DFT results

According to DFT-r2SCAN, an O atom (bonded to 1 In and 2 Ga; 2.66 Å from the defect) at an O vacancy (charge +2; the missing O was bonded to 3 Ga; nearest metals Ga at 2.1 Å, Ga at 2.4 Å, Ga at 2.5 Å, In at 3.2 Å and Ga at 3.3 Å) in amorphous InGaO_x (In/Ga = 1/2) (remark: not checked against measurements; a learned potential made the glass; without the cell's charged background, about 0.2 eV higher per unit of positive charge; with the core hole its sign may differ) has an initial-state oxygen 1s core-electron binding energy minus its mean value in the film without defects of 0.10 eV and an initial-state ΔBE(O 1s) vs. the same atom without the defect of -0.10 eV.